Computed values

Cu (space group Fm-3m, no. 225), substitutional P-P pair on Cu sites, 3.71 Å pair in a 108-site cell, parent sites 3.57 Å apart, 4 host atoms common to both first shells by RPBE on rescaled r2SCAN geometries (remark: the same calculation in r2SCAN missed its lab check on indium's pairs in Cu and Ag) -> binding energy Eb (positive values indicate an attractive interaction) 0.040 eV
Al (space group Fm-3m, no. 225), Ti-F complex (substitutional Ti and off-center substitutional F on two Al sites), supercell of 108 sites, pair distance 4.34 Å, ideal sites 4.88 Å apart, 1 shared host neighbour, F with 3 neighbouring Al by RPBE on rescaled r2SCAN geometries (remark: the same calculation in r2SCAN missed its lab check on indium's pairs in Cu and Ag; takes r2SCAN's k-mesh correction, which is too large for this functional; may include binding to the vacancy beside F; the interaction reaches far, so further shells and periodic images may matter; may not be converged with the k-mesh) -> binding energy Eb (positive values indicate an attractive interaction) 0.072 eV